| compound | symmetry | functional | computed energy band gap [eV] |
|---|---|---|---|
| Na2MgSiO4 | Pna2_1 | HSE06 | 5.7 |
| CsCrGeTe3 | P21/m | HSE06 | 0.9 |
| MnRhSi | Ima2 | r²SCAN | 0.0 |
| KCaHF2 | P4/mmm | r²SCAN | 5.0 |
| Ba3Bi2Se6 | C2/m | HSE06 | 1.2 |
| Hf2Sb2S7 | Imm2 | HSE06 | 1.7 |
| TlAgMgSe2 | Cmme | HSE06 | 1.8 |
| ThSbTe | P4/nmm | HSE06 | 0.0 |